Computed values

With r²SCAN-L, we obtain for Pt-site Zn (ZnPt) (site 1 of 4) in CoPt4Ni3Si8 (Pm, monoclinic) (substituted fraction x = 1/8) (remark: doubtful: it includes the strain energy of another functional's geometry) a ΔE_sub of 2.21 eV.

With HSE06, we obtain for a neutral vacancy on the N sublattice (VN) (next to 3 Nb and 2 Ta) in ordered Ta0.5Nb0.5N (P321, trigonal) (36-atom supercell, elemental reference states) (remark: doubtful: it includes the strain energy of another functional's geometry) an E_form of 3.49 eV.

With SG4, we obtain for the (001) face of Ba2Pb (Pnma, orthorhombic) (15.9 Å thin film) an E_vac − E_F of 2.59 eV.

Calculations on a neutral vacancy on the Al sublattice (VAl) (14-fold site) in Ru2NiCuAl2 (P4mm, tetragonal) (simulation box of 24 atoms) with HSEsol yield a mean density of states in a window of roughly ±0.4 eV centred on E_F of 0.653 states/eV per atom.

Calculations on the (010) surface of SiGe (Cm) (7.9 Å film, hydrogen-capped) with r²SCAN yield an EA of 3.32 eV.

With HSE06, we obtain for the (10-10) surface of CoAl3 (P-3m1) (14.6 Å film) (remark: doubtful: it includes the strain energy of another functional's geometry) an E_surf of 0.74 J/m².

With r²SCAN, we obtain for the (100) surface of CuO (I4/m) (6.8 Å film) an E_surf of 0.58 J/m².

Calculations on PdIn (Pm-3m) with rev-vdW-DF2 yield a mean density of states in a window of roughly ±0.4 eV centred on E_F of 0.380 states/eV per atom.